Calculated properties

Calculations on RuIn4 [Im-3m] with r2SCAN yield an interband ε2 (3 eV) of 14 and an interband ε2 (5 eV) of 6.4.

With r2SCAN, we obtain for Lu3SnC [Pm-3m, cubic] an interband ε2 (0.5 eV) of 0.59, an interband ε2 (0.75 eV) of 3.1, an interband ε2 (1 eV) of 7.0, an interband ε2 (1.25 eV) of 15, an interband ε2 (1.5 eV) of 15 and an interband ε2 (2 eV) of 15.

With r2SCAN, we obtain for HfAu4Ga [Cmmm] an interband ε2 (3 eV) of 18 and an interband ε2 (5 eV) of 9.6.

With r2SCAN, we obtain for BaHg2 [P6/mmm, hexagonal] an interband ε2 (0.5 eV) of 44, an interband ε2 (0.75 eV) of 38, an interband ε2 (1 eV) of 27, an interband ε2 (1.25 eV) of 22, an interband ε2 (1.5 eV) of 19 and an interband ε2 (2 eV) of 10.